DFT results

r2SCAN with HSE06 band edges run on RbYO₂ (R3̄m, rhombohedral), Y antisite on the Rb site (remark: further charges may be stable) finished: number of unpaired electrons (q = +2) = 0.00, number of unpaired electrons (q = +1) = 1, number of unpaired electrons (q = 0) = 2